Simulation summary

Task: estimate the r2SCAN+U result for the cerium titanium oxide CeTiO4 in I4_1/a, tetragonal.
Answer: crystallographic density D_x 5.67 g/cm3 and ΔE vs. competing phases 53 meV per atom